With DFT (r2SCAN), we obtain for interstitial O near the interface of HfO2/SiO2 on Si(110) (3.3 Å into the Si from interface 1, the upper (110) face of Si against SiO2, bonded to 2 Si at charge 0) (remark: one site in one model; shallow levels aren't counted) a stable charge q for E_V ≤ E_F ≤ E_C of Si of 0.00 e. With HISS, we obtain for near-interface O vacancy in SiO2/Si(111) (distance to interface 1 = 5.3 Å, in a-SiO2, Si coordination number 2) (remark: one site in one model; shallow levels aren't counted) a stable charge q for E_V ≤ E_F ≤ E_C of Si of 0.00 e. Calculations on a Si vacancy containing 4 H atoms close to the interface between Si3N4 and the underlying Si(001) (3.8 Å from interface 1 on the Si side) with TASK (remark: one site in one model; shallow levels aren't counted) yield a stable charge q for E_V ≤ E_F ≤ E_C of Si of 0.00 e. Calculations on a Si dangling bond (backed by three Si, a centre of the Pb family) with added F near the interface of Si(001)/Si2N2O system (0.9 Å from interface 1 on the Si side) with HISS (remark: one site in one model; shallow levels aren't counted; a lower structure may be missing) yield a stable charge q for E_V ≤ E_F ≤ E_C of Si of 0.00 e. Calculations on near-interface Na interstitial in Si4O5N2/Si(001) (1.4 Å into the amorphous Si4O5N2 from interface 2, bonded to 6 O at charge +1) with HISS (remark: one site in one model; shallow levels aren't counted) yield a stable charge q for E_V ≤ E_F ≤ E_C of Si of 1 e.